Computed values

The (101) surface of Sr3Lu2O6 in I4/mmm (ending in O over Lu, from the bulk band edges) was studied in HSE06, where its E_vac − E_CBM equals 0.7 eV.
The (110) surface of CuFeCr4S8 in F-43m (ending in half a plane of Cr2S4 over CuFeCr2S4, from the bulk band edges) was studied in r²SCAN, where its E_vac − E_CBM equals 5.4 eV.